Mg and Ti co-doped wurtzite GaN (8.33% and 8.33% of cation sites, respectively), stress-free, one quasi-random Ga40Mg4Ti4N48 cell | r²SCAN+rVV10 | density: 5.641 g/cm³ | effective polar phonon frequency (perpendicular to c): 547 cm-1 | effective polar phonon frequency (along c): 508 cm-1
TaN [P-6m2], randomly placed H atoms on N sites, 11.8 per 100 lattice sites, or 24% of the N sites | PBEsol (remark: many defects may have changed form on relaxing; not fully relaxed) | density: 14.9 g/cm³ | volume change from the perfect crystal with as many sites (uncertain by 0.5 points or more): 0.5 %